Calculated properties

* hcp Re (space group P63/mmc): GGA-PBEsol lattice parameter a 2.749 angstrom, lattice parameter c 4.449 angstrom [experiment: a = 2.76 Å (hexagonal)]
* Nb4AlTe8 (space group F-43m): GGA-PBE lattice parameter a 11.27 angstrom, mass density 6.583 g/cm^3, mean distance to the closest neighbouring atom 2.710 angstrom, shortest nearest-neighbor distance 2.666 angstrom
* Na4Cl3Br (space group Immm), under -0.75% of biaxial strain in the (100) plane: GGA-PBE lattice parameter a 5.738 angstrom, lattice constant b 5.802 angstrom, lattice parameter c 11.45 angstrom
* Cd4SSe3 (space group Pm), As substituting for Se (site 3 of 3), 8.33% As: GGA-PBEsol lattice parameter a 6.964 angstrom, lattice constant b 4.205 angstrom, lattice parameter c 7.395 angstrom, mean dopant-site bond length (CN = 4) 2.572 angstrom, relative change in volume per atom -0.196 %
* half-Heusler LuNiSb (space group F-43m), Co substituting for Ni, 1 in 8: GGA-PBEsol lattice parameter a 6.184 angstrom, mean dopant-site bond length (CN = 8) 2.659 angstrom, relative change in volume per atom 0.027 %
* HfSnS4 (space group Pc): GGA-PBEsol lattice parameter a 5.963 angstrom, lattice constant b 6.302 angstrom, lattice parameter c 6.364 angstrom, mass density 5.917 g/cm^3, mean distance to the closest neighbouring atom 2.537 angstrom, conventional-cell β 93.04 degrees
* hafnium(IV) selenide (space group P-3m1), under -0.5% of biaxial strain in the (0001) plane: PBE+D3(BJ) lattice parameter a 3.697 angstrom, lattice parameter c 6.093 angstrom [experiment: unstrained HfSe2 (CdI2 type, P-3m1): a = 3.748 Å]
* cubic CaTiO3 (space group Pm-3m): r²SCAN lattice parameter a 3.852 angstrom, mass density 3.949 g/cm^3, mean distance to the closest neighbouring atom 2.086 angstrom, average distance from Ca to its 12 nearest neighbors 2.724 angstrom [experiment: a = 3.897 Å (cubic perovskite, high-temperature phase, above about 1400 C); CaTiO3 (Pnma): density 4.1 g/cm³ (293 K)]